Simulation summary

| crystal | symmetry | functional | mean electron mass [electron masses] |
|---|---|---|---|
| BaCa4Se5 | #12 | r2SCAN+rVV10 | 0.41 |
| Br3InLiRb | #11 | r2SCAN+rVV10 | 1.20 |
| AlGaSe3 | #9 | r2SCAN+rVV10 | 0.32 |
| CaF6MnSr | #149 | r2SCAN+U | 0.56 |
| K3MoO8Sc3 | #12 | r2SCAN+U | 3.30 |
| EuH2O7P2 | #15 | r2SCAN | 0.53 |
| SrNi2(PO4)2·2H2O | #12 | r2SCAN+U | 28.00 |
| olivine AsLiMgO4 | - | r2SCAN | 0.52 |